[rev-vdW-DF2] amorphous InGaZnO4 with 6.9 OH per nm², band of the Zn-O stretch of O bonded to Ga, In and Zn (mixed with the In-O stretch of O bonded to Ga, In and Zn; skeletal bend at Ga bonded to five O; one mode per cell) at the reacting site after the step O-H* + ZnEt2 → O-ZnEt* + C2H6, 1.2 nm² cell (remark: such values missed their lab check in r2SCAN+rVV10; one small patch, and a learned potential made the glass; the product may have lower forms): band position (harmonic approximation) = 674 cm^-1
[HSE06 ΔSCF on r²SCAN+rVV10 geometries] low-cristobalite SiO2 (101) facet carrying trimethylsilyloxy groups at 2.4/nm² and OH at 2.4/nm², C atom (in a molecule with no bond to the surface; bonded to 3 C) of intact adsorbed benzaldehyde, at a coverage of 0.61/nm² (remark: not checked against measurements; one of several forms of this termination; at best metastable, as a reacted form is lower): core-level C 1s binding-energy shift (relative to C bonded to 3 C in gaseous benzaldehyde) = -0.58 eV
[HSE06] bixbyite indium oxide, Zn_In-N_O pair, charge +3, spin 1/2, on the In site with 6 O at a mean 2.19 Å, about C1 symmetry, nucleus: In with 6 O at 2.10 to 2.24 Å, 3.03 Å from the atom with the most spin: NQCC of ¹¹⁵In = 162 MHz, nuclear quadrupole coupling asymmetry η = 0.17, spin density integrated over the atom's Voronoi cell = 0.008 electrons, atomic s spin population ρs (PAW sphere) = 0.004 electrons, spin-up minus spin-down p occupation in the atom's PAW sphere = 0.004 electrons, atomic d spin population ρd (PAW sphere) = 0.003 electrons
[r²SCAN on r²SCAN+rVV10 geometries] clean (111) surface of nickel, surface Ni atom (bonded to 9 Ni, and to S of the adsorbate; 0.1 Å above the adsorbate-free surface's top heavy atom; one of 2 alike) beside reacted EtSH (split into C2H5S (on Ni) and H (on Ni)), at a coverage of 1.20/nm² (remark: other products may be lower): Bader charge on Ni in the ground state = 0.07 e, QTAIM charge of Ni in the presence of the core hole, including the hole's charge = 0.22 e, ground-state spin moment localized on Ni = 0.64 μB, Ni local spin moment in the core-ionized state = -0.03 μB, difference between the highest and lowest initial-state Ni 2p3/2 shifts of like atoms = 0.06 eV
[ωB97X-D3(BJ)] gaseous TaCl4(Me-amd)⁻, doublet, anion of: tetrachloro(N,N'-dimethylacetamidinato)tantalum: maximum Hirshfeld atomic spin population for Cl = 0.06, Hirshfeld spin population on the N,N'-dimethylacetamidinato ligand = 0.10
[ωB97M-V/C-PCM//B3LYP-D4] aqueous cleavage of the Si-O bond of Si(OH)3-OH by acetic acid, 3 additional explicit H₂O, etchant at 1 mol L⁻¹, associative reaction path (remark: this method missed its lab check; rough, as its top isn't a saddle): ΔG‡ at 25 °C (maximum rise in G from the reactants or any prior minimum) = 76.5 kJ mol⁻¹, log10(k_Eyring/s⁻¹) per bond at 25 °C with 1 mol/L etchant = -0.6
[harmonic transition-state theory on optB88-vdW//rev-vdW-DF2] reaction Mo(CH2CHCH2)Cp(CO)2* → Mo(CH2CCH2)Cp(CO)2* + H* on Mo(321) precovered with 10.8 O per nm², A = 1.67 nm² (remark: the same calculation in rev-vdW-DF2 missed its lab check on clean surfaces' barriers; may be too fast, as any rise to the separated fragments isn't counted): log10 of the probability of reaction per impinging gas molecule at 300 °C, provided the layer does not block it = -7.4
[r2SCAN] wurtzite AlN (P63mc), vacancy of N next to interstitial H, charge -1, C1 but nearly Cs symmetry, local vibrational mode: the 2nd highest of 3: fractional contribution of the defect's hydrogen atom to the kinetic energy of the mode = 0.92, polar angle θ of the displacement relative to c (defect H) = 78 °
[HSE06 on r²SCAN geometries] In-Ga-Zn oxide (amorphous, 1:2:1 metal atomic ratio), O atom (bonded to 1 In, 1 Ga and 2 Zn at 1.93 to 2.07 Å), undefected host, quenched structure no. 8 (remark: such values missed their lab check; a learned potential made the glass): C_Q (e²qQ/h) of ¹⁷O = 2.90 MHz
[r²SCAN+rVV10] ClF3 on hydroxylated β-Ga2O3(010) with 5.8 μ1-OH and 5.8 bridging OH per nm², undissociated, 0.73 molecules/nm² (remark: partly dissociated, with a bond stretched by over 18%; at best metastable, as a reacted form is lower in r2SCAN+rVV10): distortion energy of the surface on adsorption = 0.83 eV, E(adsorbate in adsorbed geometry) − E(relaxed free adsorbate) = 1.08 eV, adsorbate-slab interaction energy, excluding deformation energies = -3.18 eV, non-local van der Waals contribution to the adsorption energy = -0.26 eV, zero-point energy change upon adsorption (ΔZPE) = 0.03 eV, highest harmonic wavenumber of the adsorbate = 661 cm^-1
[B3LYP-D4/C-PCM] TS2 for cleavage of the Ga–P bond of the GaP model cluster Ga(OH)2(H2O)-PH2 by H3PO4 in water, 1 further explicit water, etchant at 1 mol/L, a path on which the metal first binds the new group; at this point: 2 H transfers: distance between the central Ga and the leaving P = 2.365 Å, imaginary frequency (absolute value) = 1131 cm^-1
[PBEsol on HSE06 geometries] monoclinic ZrO2 (P21/c), N on O's site next to N on O's site, charge +2, spin 1, on the O site with 3 Zr at a mean 2.09 Å and the O site with 3 Zr at a mean 2.09 Å, about C1 symmetry, nucleus: N with 1 N at 1.26 Å and 3 Zr at 2.29 to 2.38 Å, part of the defect, 1.26 Å from the atom with the most spin (remark: the ground state is unsure): isotropic ¹⁴N hfcc = 5.42 MHz, ¹⁴N dipolar HFCC A_dip (A∥ = A_iso + 2A_dip) = -8.54 MHz, ¹⁴N quadrupole coupling constant e²qQ/h = -1.14 MHz, spin density integrated over the atom's Voronoi cell = 0.683 electrons
[HISS] vacant N site near the boundary between non-crystalline Al2O3 and non-crystalline Si3N4, at a depth of 4.1 Å in amorphous Si3N4 from interface 2, 2-fold coordinated by Si (remark: one site in one model; a metastable level in HSE06; the glass itself may hold the carrier; its rebonding leaves an atom further out short of a bond; the same calculation in HSE06 missed its lab check): +2/+1 trap level above the valence band edge of amorphous Si3N4 = 0.43 eV
[r²SCAN+rVV10] a 4-atom Bi cluster on bare MgO(100), unreacted with the surface (remark: this method missed its lab check): heaped or upright minus flat-lying energy difference = -1.37 eV
[HSE06] Si on C's site near the interface of SiO2 on 4H-SiC(1-100), 0.7 Å into the 4H-SiC from interface 1, at a site bonded to 4 Si (remark: one site in one model; includes a wider rearrangement of the stack; a charge may be bound only by the small cell; this method missed its lab check): Fermi level above the 4H-SiC VBM at which charge states +1 and 0 have equal formation energy = 0.69 eV, EC − E(+1/0) for 4H-SiC = 2.44 eV, +1/0 trap level above the valence band edge of amorphous SiO2 = 2.84 eV, Ec − E(+1/0), amorphous SiO2 = 4.63 eV
[HSE06] 4H-SiC (P63mc), P on C's site next to vanadium (V, which isn't a vacancy) on Si's site, 4H polytype, charge 0, spin 1, on the quasi-cubic site of C and the quasi-cubic site of Si, about C3v symmetry, nucleus: Si with 4 C at 1.84 to 1.93 Å, 2.69 Å from the atom with the most spin, mean of 3 alike (remark: the isotropic part lacks core polarization): ²⁹Si Fermi contact term = -15.1 MHz, A_dip(²⁹Si) (A∥ = A_iso + 2A_dip) = -0.64 MHz
[ωB97X-D3(BJ)] gas-phase conversion of NbCl5 to Nb(PH2)Cl4 via protonolysis by PH3 with release of HCl: distance between the Nb and Cl atoms of the reacting bond in the first reactant = 2.30 Å, Nb-Cl Mayer BO (reacting bond, reactant 1) = 1.13, q(Nb) (Hirshfeld, reactant 1) = 0.74 e, reacting H-P bond distance in reactant 2 = 1.42 Å, Mayer bond order of the second reactant's reacting hydrogen–phosphorus bond = 0.98
[rev-vdW-DF2] EtSH adsorbed on bare Au(111), coverage 0.86 per nm², intact (remark: the same calculation in r2SCAN+rVV10 missed its lab check; the real surface's reconstruction is left out): binding energy to the surface (negative if bound) = -0.78 eV
[ωB97X-D3(BJ)] gas-phase protolysis Cu(dmap)2 + HN(CH3)2 → Cu(N(CH3)2)(dmap) + Hdmap, Hdmap: 1-dimethylamino-2-propanol, dmap: 1-dimethylamino-2-propoxide: Cu–N internuclear separation for the new bond in the first-listed product = 1.81 Å, Cu-N Mayer BO (bond formed, product 1) = 1.04, q_Hirshfeld(Cu) in product 1 = 0.49 e, r(H–O) for the bond formed in the second product = 0.97 Å, Mayer bond order (MBO) of the newly formed H–O bond in the second product = 0.96
[HISS] O vacancy with extra NH, near the a-SiO2/a-InGaZnO4 interface, 3.3 Å deep in a-InGaZnO4, measured from interface 1 (remark: one site in one model; shallow levels aren't counted; the passivant doesn't stay bonded at the defect; includes a wider rearrangement of the stack; a more oxidized form may be more stable; its depth differs with its charge): equilibrium charge state for EF = E_VBM of a-InGaZnO4 = 6 e
[rev-vdW-DF2] Al(CH3CH(CH2)CH3)2Cl adsorbed on the aluminum-terminated (110) face of D0₂₃-type ZrAl3 (remark: this method missed its lab check; some starts fell apart, so it may be short-lived): ΔE_ads (negative for stable adsorption) = -1.65 eV, formation energy relative to Al(s), CH4(g), HCl(g) and H2(g) = 2.36 eV
[HSE06 (relaxed in HSE06)] substitutional F on the O site in amorphous Ga-Zn-O (Ga:Zn = 5:1), mean over sites, Fermi level at the conduction band minimum, against ½F2 and ½O2 (remark: a learned potential made the glass; not checked against measurements): E^f (q = +1) = 0.14 eV, E^f (q = -1) = 0.25 eV
[r2SCAN] hafnium nitride (Fm-3m, no. 225), C replacing N at the metal-centered coherent twin boundary (cations on the twin plane), (111), (remark: not checked against measurements; the reference site may not be converged): segregation energy at the site closest to the fault plane (negative = bound) = 0.159 eV, E_seg at the most stable site near the fault, negative for binding = -0.026 eV, change in fault energy per 1% of sites, estimated for a dilute random solid solution = 6.4 mJ/m²
[HSE06-D3(BJ)//r²SCAN+rVV10] hydroxylated α-Al2O3(0001), with 15.3 bridging OH per nm², reaction O-Al(OiPr)2* + H2O → O-Al(OH)(OiPr)* + iPrOH (co-reactant's ligand exchange; following O-H* + Al(OiPr)3 → O-Al(OiPr)2* + iPrOH; the grafted Al is bonded to one O and two OH of the surface), 1.37 nm² cell (remark: r2SCAN+rVV10 missed its lab check on barriers): activation energy from the adsorbed state = 0.40 eV, relative energy of the transition state (zero = separated reactants) = -0.22 eV, backward barrier from the adsorbed products = 0.07 eV, overall kinetic barrier for reaction and desorption (largest cumulative climb between any state and a later one) = 0.79 eV
[r²SCAN molecular dynamics] initially bare TiN(100), then modified (added Cl: 2.8 per nm²), recoil ejection of TiCl from the surface, kick along the outward normal to the group TiCl as a whole, which has 5 Ti-N bonds to the surface and whose Ti lies 2.31 Å below the highest atom, 0.71 nm² cell at 0 K, one trajectory after a recoil of 8.573 eV: TiCl restoring force (t = 162.96 fs) = 0.45 eV/Å
[r2SCAN] Pmc2₁ MgZnO2 with an Sb-for-Zn substitution level of 3.12% (6.6×10²⁰ cm⁻³), chemically ordered alloy, neutral supercell dopants, host r2SCAN lattice constants, m site symmetry, SOC neglected (remark: the same calculation in HSE06 missed its lab check; another form is close in energy, and other methods may prefer it): calculated shift in band-gap energy when the undoped host is given as many electrons, balanced by a uniform positive background charge = -0.014 eV, upward shift of the absorption onset energy (pristine host, same electron density, uniform neutralising background) = 0.747 eV, m*e,opt of the undoped host at matched carrier density with jellium compensation = 0.438 m_e, unscreened Drude plasma energy with the dopants replaced by jellium at the same free-electron density = 1.44 eV
[rev-vdW-DF2] reaction AlH3(N(CH3)3)* → AlH2(N(CH3)3)* + H* on Ru(0001) precovered with 3.1 Me-amd per nm², 1.59 nm² cell, Me-amd: N,N'-dimethylacetamidinate (remark: this method missed its lab check on clean surfaces' barriers; the clean surface's cell may differ in width): change in transition-state energy from the clean surface, with both energies relative to the gas = 1.98 eV
[r²SCAN on HSE06 geometries] baddeleyite-type hafnium oxide, Sr_Hf-Nb_Hf pair, charge -2, spin 1/2, about C1 symmetry, nucleus: O with 1 Hf at 1.98 Å, 1 Nb at 1.99 Å and 1 Sr at 2.43 Å, 1.99 Å from the atom with the most spin: spin density integrated over the atom's Voronoi cell = 0.043 electrons
[G0W0@ωB97X-D3(BJ)//ωB97X-D3(BJ)] gaseous Ti(SiMe3)(OMe)3, name: trimethoxo(trimethylsilyl)titanium (remark: not checked against measurements): EB of occupied level 1 (numbered from the HOMO, degenerate levels grouped) = 7.7 eV, EB of occupied level 2 (numbered from the HOMO, degenerate levels grouped) = 10.2 eV, EB of occupied level 3 (numbered from the HOMO, degenerate levels grouped) = 10.3 eV, EB of occupied level 4 (numbered from the HOMO, degenerate levels grouped) = 10.6 eV, EB of occupied level 5 (numbered from the HOMO, degenerate levels grouped) = 10.8 eV, EB of occupied level 6 (numbered from the HOMO, degenerate levels grouped) = 11.1 eV
[r²SCAN + one-dimensional multiphonon theory with HSE06 coupling] tetragonal strontium titanate (I4/mcm, no. 140), Cu_Ti defect, N↑ − N↓ equivalent to 0 μB at q = +1 and 1 μB at q = 0 (remark: depends on the cell's size; may include a distortion of the host itself; other routes probably dominate; such values missed their lab check badly, and real capture can be far faster): direct nonradiative multiphonon electron capture cross section at room temperature, initial charge state +1 = 7.9e-19 cm²
[HSE06] germanium-I, F_i-V_Ge pair, minimum-energy configuration at every charge state (remark: the spin is unsure): CTL (0/-1) referenced to the valence band edge, cell volume changed hydrostatically by -1.5% = 0.313 eV, CTL (0/-1) referenced to the valence band edge, cell volume changed hydrostatically by +1.5% = 0.287 eV, CTL (0/-1) from the valence band edge at -1% strain, [110] uniaxial loading, most favourable orientation = 0.316 eV, CTL (0/-1) from the valence band edge at +1% strain, [110] uniaxial loading, most favourable orientation = 0.254 eV
[HSE06 on r²SCAN+rVV10 geometries] wurtzite AlN with Si on 4.17% of the cation sites and C on 4.17% of the anion sites, stress-free, one quasi-random Al46Si2C2N46 cell (remark: this method missed its lab check): calculated E_gap (counting any defect levels) = 5.08 eV